LaHfAsS2 in Pnma
functional: HSE06
calculated band gap: 0.00 eV

CaCdF4 in P-3m1
functional: HSE06
calculated band gap: 5.77 eV

Ba3H5I in Cmcm
functional: G0W0 with spin-orbit coupling
calculated band gap: 4.39 eV

Sc2Ga4O9 in C2/m
functional: HSE06
calculated band gap: 4.74 eV

Cu7Se4 in Pnma
functional: HSE06
calculated band gap: 0.00 eV

MgAu2HfO4 in Pbcn
functional: r2SCAN
calculated band gap: 1.93 eV

La4FeGa3O12 in P-1
functional: r2SCAN
calculated band gap: 1.89 eV

TlGaO2 in I-42d
functional: HSE06
calculated band gap: 3.47 eV

La2GaAlO6 in R-3, start: r²SCAN
functional: GW (G0W0 from r2SCAN)
calculated band gap: 6.81 eV

Hg2AlBr2Cl3 in P21
functional: HSE06
calculated band gap: 3.44 eV

Ba2MgPoO6 in Fm-3m
functional: r2SCAN
calculated band gap: 1.04 eV

Sr4Mg20Ge15 in P4/m
functional: r2SCAN
calculated band gap: 0.00 eV